With HSE, we obtain for SrCaSn2O6 (Pmma) (Pmma order with 67% unlike pairs) (remark: doubtful: it includes the strain energy of another functional's geometry) an energy relative to the Imm2 order of 4.378 meV/atom.